First-principles data

When PuMoN$_3$ [P2$_1$/m, no. 11] is calculated with r2SCAN meta-GGA, the nearest neighbours (Mo–N) is 1.80 Å and the nearest neighbours (Pu–N) is 2.29 Å. When Pb$_4$Bi$_2$Te$_7$ [R-3m, no. 166] is calculated with r2SCAN+rVV10, the nearest neighbours (Bi–Te) is 3.08 Å and the nearest neighbours (Pb–Te) is 3.23 Å.